{"formula": "HgNaO4P", "sg": "Cmcm", "xc": "r²SCAN", "mean phonon frequency (Na) [cm-1]": 196, "mean phonon frequency (Hg) [cm-1]": 85, "mean phonon frequency (P) [cm-1]": 617, "mean phonon frequency (O) [cm-1]": 481}